First-principles data

Q: What does r²SCAN give for the (11-20) facet of YCaSeS in R3m, #160 (5.9 Å thick film)?
A: The surface formation energy is 1.04 J/m².

Task: estimate the HSE result for the (100) surface of Ag2Cu3 in P4/mmm (4.2 Å film) (remark: doubtful: it includes the strain energy of another functional's geometry).
Answer: surface formation energy 1.14 J/m²